Calculated properties

PET-MAD-S 1.6 (machine-learned potential) gives Ni3N (space group P6322) (-3% uniaxial strain along [11-20]) an E_strain of 5.230 meV/atom and an applied uniaxial stress (σ > 0 for tension) of -5.755 GPa.

optB88-vdW gives In7P4Sb3 (space group R3m) a ΔEf of -0.12 eV per atom.

SevenNet-l3i5 (machine-learned potential) predicts that rhombohedral ordered Ge0.5Sn0.5S0.5Te0.5 (space group R3m) has a ΔEf of -0.25 eV per atom.

PBEsol gives ZnPb4S2Se3 (space group I-4m2) an atomic volume of 32.7 Å^3/atom.

HSE06 predicts that orthorhombic Al4NP2Sb (space group Pmm2) has a D(E) averaged from about 0.2 eV below to about 0.2 eV above EF of 0.030 states/eV per atom.

PET-OMat-S (machine-learned potential) predicts that tetragonal FeCo5Au2N2 (space group I4/mmm) has a ΔEf of -0.03 eV per atom.

RPA@r²SCAN gives Pd2GeS6 (space group C2/m) a ΔEf of -0.34 eV per atom.

SCAN gives trigonal Co4NiCu (space group P3m1) a calculated bandgap energy of 0.00 eV.

r²SCAN+D3(BJ) gives trigonal ordered In0.125Ga0.875Se0.875S0.125 (space group P3m1) (+2% (0001) biaxial strain) an atomic volume of 25.4 Å^3/atom.

vdW-DF3-opt1 gives tetragonal W6PtRh (space group P4/mmm) a D(E) averaged from about 0.2 eV below to about 0.2 eV above EF of 0.909 states/eV per atom.

PBEsol predicts that La2Cd6SiGe (space group Amm2) has a D(E) averaged from about 0.2 eV below to about 0.2 eV above EF of 0.286 states/eV per atom.

B1WC gives monoclinic C5H6O2 (space group P2_1/c) (at 1.5 GPa) a calculated bandgap energy of 3.91 eV.